At the RPBE on rescaled r²SCAN geometries level, vacancy-trapped oxygen in W (space group #229) (O next to 5 W, including the vacancy's formation, O taken from O2 gas) (remark: not checked against measurements) shows an E_sol (no ZPE) of 1.38 eV and a solution energy including r2SCAN zero-point energy of 1.40 eV.
According to r²SCAN on HSE06 geometries, a vacancy of Zn in InGaZnO4 (space group P2/m) (Ga and Zn ordered in rows, charge +1, spin 1/2, about C1 symmetry, nucleus: In with 6 O at 2.15 to 2.25 Å, 3.97 Å from the atom with the most spin) (remark: the state is in doubt; the isotropic part lacks core polarization) has an isotropic hyperfine coupling constant a_iso for ¹¹⁵In of -5.92 MHz and a ¹¹⁵In anisotropic HF coupling A_aniso (A∥ = A_iso + 2A_aniso) of 0.28 MHz.
According to DFT (r2SCAN), Mo at the (10-12)[1-210] symmetric tilt grain boundary in hcp Ru (one solute atom per 0.69 nm²) (remark: not checked against measurements) has a solute energy at the fracture surface, left in place after cleavage, relative to substitutional solution in bulk Ru (negative = segregates) of -0.17 eV.
According to TASK on r²SCAN+rVV10 geometries, a wurtzite Al0.67Sc0.33N(0001) thin-film capacitor with its top and bottom Al(111) electrodes shorted together (12 cation planes thick, ordered alloy with zigzag chains of the rarer cation, fcc Al strained to fit the film, abrupt single-domain model) (remark: the same calculation in r2SCAN+rVV10 missed its lab check; an electrode reconstructed; includes any change in the interface's bonding) has an n-type SBH difference between polarization states (away from minus toward the electrode) of -0.25 eV.
According to HSE06-D3(BJ)//r²SCAN+rVV10 with a CCSD(T) cluster correction, the etch step (*Ge)2(*GeH)Si(OH) + HCl(g) → (*Ge)2(*GeH)SiCl + H2O(g) (HCl replacing OH) on OH/H-terminated Si0.5Ge0.5(100) (OH on Si and H on Ge in each dimer, alternating sides of the row) (at the Si that starts bonded to O at 1.66, Ge at 2.39, Ge at 2.39 and Ge at 2.46 Å, whose 1.66 Å bond breaks, 1.22 nm² cell) (remark: not checked against measurements; one random arrangement of the alloy) has an E_ads of the reactant (negative if bound) of -0.39 eV, a reaction energy from separated reactants to separated products of -0.21 eV, a ΔE_rxn from isolated reactants to adsorbed products (before desorption) of -0.59 eV and a desorption energy E_des of the volatile product of 0.38 eV.
According to transition-state theory on ωB97M-V//r²SCAN+rVV10, the reaction Si-H* + MoO2Cl2 → Si-MoO2Cl* + HCl on 4H-SiC(0001) slab with every top-layer silicon atom terminated by one hydrogen atom (0.98 nm² cell, gas at 10 Pa) (remark: r2SCAN+rVV10 missed its lab check on sticking probabilities; a lower path may exist; on the hexagonally stacked one of this polytype's two terraces; with estimated vibrations) has a log10(net TOF / s⁻¹) at 150 °C, without competing reactions of -30.3, a log10(net TOF / s⁻¹) at 250 °C, without competing reactions of -24.7, a log10(net TOF / s⁻¹) at 350 °C, without competing reactions of -20.8 and a log10(net TOF / s⁻¹) at 450 °C, without competing reactions of -18.0.
According to DFT (r2SCAN), the (B_Si–v_O) defect complex in alpha-quartz O2Si (space group #154) (charge 0, C1 symmetry, local vibrational mode: the 4th highest of 4, in a phonon gap) (remark: its lab check passed, but had no case like this; may lie within the host's longitudinal optical band) has a change in harmonic wavenumber when the defect's boron-11 atom is replaced by boron-10 of 6.7 cm^-1.
According to ωB97M-V//ωB97X-D3(BJ), gaseous BiF4 (name: bismuth tetrafluoride) (remark: not checked against measurements; unsure, as CCSD(T) disagrees) has an IP_vert of 11.75 eV and an adiabatic ionization energy of 11.32 eV.